DFT results

In the lab, MgKF3 (Pm-3m) shows a shear modulus of 47 GPa (cubic perovskite). With r²SCAN, we obtain for perovskite MgKF3 a shear modulus G of 51 GPa and a Young's modulus (Y) of 127 GPa.
With r²SCAN, we obtain for Mg2LaP2 (P-3m1) an E_f of -1.2 eV/atom.